{"compound": "hydroxylated α-cristobalite SiO₂(101) with 4.9 single silanols per nm²", "system": "reaction O-WCl4* + NH3 → O-WCl3(NH2)* + HCl (co-reactant's ligand exchange; following O-H* + WCl5 → O-WCl4* + HCl; the grafted W is bonded to one O and one OH of the surface), 1.63 nm² slab cell", "method": "r2SCAN+rVV10", "zero-point correction to the adsorption energy before reaction [eV]": 0.13, "zero-point correction to the reaction energy (from the separated reactants to the separated products) [eV]": -0.09}